* HfTa2Co9 [P-3m1], (10-10) surface: DFT (r2SCAN) E_vac − EF 4.22 eV
* TaMn2B4 [Immm, #71], (110) slab: DFT (r2SCAN) E_vac − EF 4.48 eV
* Sr2Cu2O5 [Pbam, #55], (111) slab: DFT (r2SCAN) E_vac − EF 5.50 eV
* TiCrGe [Pnma, #62], (111) slab: DFT (r2SCAN) E_vac − EF 3.81 eV
* Fe5Co3Ni2 [P4/mmm, #123], (110) slab: DFT (r2SCAN) E_vac − EF 4.82 eV
* orthorhombic Ni2Si, (210) slab, no spin: DFT (r2SCAN) E_vac − EF 5.03 eV; vs expt.: Ni2Si (Pnma): work function 4.94 eV
* NbWO4 [I4_1md, #109], (100) slab: DFT (r2SCAN) E_vac − EF 4.25 eV
* Tc2SBr2Cl4 [C2/m, #12], (201) slab: r2SCAN+rVV10 E_vac − EF 6.26 eV
* WRe2C2 [P6_3/mmc, #194], (10-13) slab: DFT (r2SCAN) E_vac − EF 4.78 eV
* RhPdSn [Pnma], (210) surface: DFT (r2SCAN) E_vac − EF 4.64 eV
* ZrTi2Mn3 [R3m, #160], (11-20) slab: DFT (r2SCAN) E_vac − EF 3.91 eV
* In2BiSb [P2/m, #10], (101) slab: r2SCAN+rVV10 E_vac − EF 4.68 eV